Calculated properties

When ZrAu4Al2 in Pnma is calculated with DFT-r2SCAN, the volume is 17.9 Å³ per atom.
When Ta4Mo3 in I4/mmm is calculated with DFT-r2SCAN, the volume is 16.8 Å³ per atom.
When Ca2NAt in P63/mmc is calculated with DFT-r2SCAN, the volume is 23.8 Å³ per atom.
We ran DFT-r2SCAN on MgZrPt2Al2 in P-3m1 and found that its volume is 16.7 Å³ per atom.
We ran DFT-r2SCAN on YCuGa5 in P4/mmm and found that its volume is 17.9 Å³ per atom.
We ran r2SCAN+rVV10 on C14H14N6O in Cc and found that its volume is 9.5 Å³ per atom.
When Nb3Rh4In in Pmma is calculated with DFT-r2SCAN, the volume is 15.9 Å³ per atom.
When CsNiUS3 in Cmcm is calculated with r2SCAN+rVV10, the volume is 25.1 Å³ per atom.